Simulation summary

Within r2SCAN+U, Ni(SO4)2 in R3 is found to have a Ni 3d orbital occupancy per atom of 8.1, a centroid of the occupied Ni 3d PDOS (E_VBM = 0) of -2.48 eV, a S 3p orbital occupancy per atom of 1.2, a centroid of the occupied S 3p PDOS (E_VBM = 0) of -6.11 eV, an O 2p orbital occupancy per atom of 4.8 and a centroid of the occupied O 2p PDOS (E_VBM = 0) of -3.15 eV.

Rb2Np(PO4)2 in P-3 was studied in r2SCAN+U, where its Rb 4p orbital occupancy per atom equals 6.0, its centroid of the occupied Rb 4p PDOS (E_VBM = 0) equals -9.42 eV, its Np 6d orbital occupancy per atom equals 1.4, its centroid of the occupied Np 6d PDOS (E_VBM = 0) equals -4.48 eV, its Np 5f orbital occupancy per atom equals 3.7 and its centroid of the occupied Np 5f PDOS (E_VBM = 0) equals -0.80 eV.

Within r²SCAN, LaAuGe2 in Cmcm is found to have a Ge 4s orbital occupancy per atom of 1.5, a centroid of the occupied Ge 4s PDOS (E_F = 0) of -8.76 eV, a Ge 4p orbital occupancy per atom of 2.8 and a centroid of the occupied Ge 4p PDOS (E_F = 0) of -3.43 eV.

Within r²SCAN, AgIn3Sn2S8 in R3m is found to have an Ag 4d orbital occupancy per atom of 9.8, a centroid of the occupied Ag 4d PDOS (E_F = 0) of -3.80 eV, an In 5s orbital occupancy per atom of 0.9, a centroid of the occupied In 5s PDOS (E_F = 0) of -6.99 eV, an In 5p orbital occupancy per atom of 1.5 and a Sn 5s orbital occupancy per atom of 1.5.